[r²SCAN] hydrogen interstitial (H_i) in a-In-Ga-Zn-O with In:Ga:Zn = 2:3:1, 174-atom cell, configuration 8 (remark: a learned potential made the glass; not checked against measurements): all-O-site mean energy relative to the global minimum found, q = +1 = 0.81 eV, root-mean-square deviation of the site energy from its mean over all O sites, q = +1 = 0.43 eV
[r²SCAN] hydrogen interstitial (H_i) in a-In-Ga-Zn-O with In:Ga:Zn = 1:4:1, 174-atom cell, configuration 8 (remark: a learned potential made the glass; not checked against measurements): all-O-site mean energy relative to the global minimum found, q = +1 = 1.04 eV, root-mean-square deviation of the site energy from its mean over all O sites, q = +1 = 0.37 eV
[r²SCAN] V_O defect in amorphous Ga-Zn oxide, Ga/Zn = 5/1, 174-atom cell, configuration 1 (remark: a learned potential made the glass; not checked against measurements): arithmetic mean of the locally relaxed energies at all O sites, relative to the lowest-energy form found, at charge +2 = 2.10 eV, standard deviation of the energy over all oxygen sites, charge +2, each only locally relaxed = 0.80 eV
[r²SCAN] interstitial H in amorphous In-Ga-Zn oxide (In:Ga:Zn = 3:2:1), 174-atom sample no. 8 (remark: a learned potential made the glass; not checked against measurements): all-O-site mean energy relative to the global minimum found, q = +1 = 0.72 eV, root-mean-square deviation of the site energy from its mean over all O sites, q = +1 = 0.38 eV
[r²SCAN] V_O defect in amorphous In-Ga oxide, In/Ga = 2/1, 180-atom cell, configuration 8 (remark: a learned potential made the glass; not checked against measurements): arithmetic mean of the locally relaxed energies at all O sites, relative to the lowest-energy form found, at charge +2 = 1.51 eV, standard deviation of the energy over all oxygen sites, charge +2, each only locally relaxed = 0.71 eV
[r²SCAN] V_O defect in amorphous Ga-Zn oxide, Ga/Zn = 2/1, 168-atom cell, configuration 8 (remark: a learned potential made the glass; not checked against measurements): arithmetic mean of the locally relaxed energies at all O sites, relative to the lowest-energy form found, at charge +2 = 1.96 eV, standard deviation of the energy over all oxygen sites, charge +2, each only locally relaxed = 0.80 eV
[r²SCAN] V_O defect in amorphous In-Ga oxide, In/Ga = 3/1, 180-atom cell, configuration 3 (remark: a learned potential made the glass; not checked against measurements): arithmetic mean of the locally relaxed energies at all O sites, relative to the lowest-energy form found, at charge +2 = 1.39 eV, standard deviation of the energy over all oxygen sites, charge +2, each only locally relaxed = 0.71 eV
[r²SCAN] hydrogen interstitial (H_i) in a-In-Ga-Zn-O with In:Ga:Zn = 1:3:6, 154-atom cell, configuration 1 (remark: a learned potential made the glass; not checked against measurements): all-O-site mean energy relative to the global minimum found, q = +1 = 0.82 eV, root-mean-square deviation of the site energy from its mean over all O sites, q = +1 = 0.38 eV